First-principles data

[HSE06] Sc6ZrS8 (Fm-3m), neutral Zr antisite on the S site (5-fold site), 30-atom supercell, elemental reference states (remark: doubtful: it includes the strain energy of another functional's geometry): ΔEf = 3.89 eV
[r2SCAN] HfZr2Pt4Sb4 (I-42m), neutral Sb vacancy defect (4-fold site), 33-atom supercell, elemental reference states: ΔEf = 4.17 eV
[HSE06+D3(BJ)] TiPt3Se8 (P-3m1), neutral Ti antisite on the Pt site (site 1 of 2), 36-atom supercell, elemental reference states (remark: doubtful: it includes the strain energy of another functional's geometry): ΔEf = -1.76 eV
[HSE06] TiTaW2 (F-43m), neutral W vacancy defect (next to 4 Ti and 4 W), 32-atom supercell, elemental reference states (remark: doubtful: it includes the strain energy of another functional's geometry): ΔEf = 3.93 eV
[PBEsol] LiAuP2 (Cc), neutral Au vacancy defect, 32-atom supercell, elemental reference states: ΔEf = 1.50 eV
[HSE06+D3(BJ)] WVS2Se2 (P3m1), neutral S vacancy defect (site 3 of 4), 36-atom supercell, elemental reference states (remark: doubtful: it includes the strain energy of another functional's geometry): ΔEf = 2.38 eV
[PET-OMat-S (machine-learned potential)] Ru5Rh (C2/m), neutral Rh vacancy defect, 36-atom supercell, Rh-rich conditions: ΔEf = 2.51 eV
[revTPSS] α-cristobalite germanium dioxide, neutral Ge vacancy defect, 24-atom supercell, O-rich conditions (remark: doubtful: it includes the strain energy of another functional's geometry): ΔEf = 6.18 eV
[optB88-vdW] Sc4AsS3 (I4/mmm), neutral Sc vacancy defect (next to 1 As and 5 S), 32-atom supercell, elemental reference states (remark: doubtful: it includes the strain energy of another functional's geometry): ΔEf = 1.63 eV
[r2SCAN] Pd5Ag2Bi (C2/m), neutral Bi antisite on the Ag site, 32-atom supercell, elemental reference states: ΔEf = -0.23 eV
[r2SCAN+D3(BJ)-ATM] RbGeSbBr6 (P312), neutral Li interstitial, 27-atom cell, from the pure elements (remark: doubtful: the cell's symmetry or starting geometry may have kept it from a lower structure): ΔEf = -0.93 eV
[PBEsol] Ni3InSnSe2 (R-3m), neutral Se vacancy defect, 28-atom supercell, elemental reference states: ΔEf = 2.06 eV
[PBEsol] Ni3Ge (P63/mmc), neutral Ge antisite on the Ni site, 24-atom supercell, Ni-rich conditions: ΔEf = 1.84 eV
[BLYP] Ca2AlGeP (P21/m), neutral Al vacancy defect, 30-atom supercell, elemental reference states (remark: doubtful: it includes the strain energy of another functional's geometry): ΔEf = 1.45 eV
[MACE-MPA-0 (machine-learned potential)] Ba4ScBi3O12 (Im-3m), neutral Sc antisite on the Bi site, 40-atom supercell, elemental reference states: ΔEf = -5.77 eV
[r2SCAN] HfZrV4 (F-43m), neutral Zr-on-V antisite, 24-atom cell, from the pure elements: ΔEf = 0.53 eV
[r2SCAN] HfAuAl (F-43m), neutral Au vacancy defect, 48-atom supercell, elemental reference states (remark: doubtful): ΔEf = 3.79 eV
[HSE06] CaNiPt3O8 (R-3m), neutral Ni-on-Pt antisite, 26-atom cell, from the pure elements: ΔEf = -0.30 eV
[r2SCAN+rVV10] PdCu (R-3m), neutral Cu vacancy defect, 32-atom supercell, Pd-rich conditions: ΔEf = 1.16 eV
[r2SCAN+D3(BJ)] MgCd2Zn3O6 (Pm), neutral interstitial H atom, 24-atom supercell, elemental reference states: ΔEf = 0.61 eV
[r2SCAN] Ba3MgFe2O9 (P-3m1), neutral O vacancy defect (next to 2 Fe), 30-atom supercell, elemental reference states: ΔEf = 0.78 eV
[MACE-MPA-0 (machine-learned potential)] PtCu (I41/amd), neutral Pt vacancy, 32-atom cell, Pt-rich: ΔEf = 1.18 eV
[r2SCAN+D3(BJ)] Cd4Zn3S6Se (R3m), neutral Se antisite on the S site (site 1 of 6), 42-atom supercell, elemental reference states (remark: doubtful: it includes the strain energy of another functional's geometry): ΔEf = 0.32 eV
[PET-OMAD-S (machine-learned potential)] Hf2Ti3Nb3C4 (P3m1), neutral Hf-on-Nb antisite (site 1 of 3), 48-atom cell, from the pure elements: ΔEf = -0.14 eV